DFT results

- aluminium tantalate (space group C2/m, no. 12): GGA-PBEsol min. NN distance for Al 1.820 Å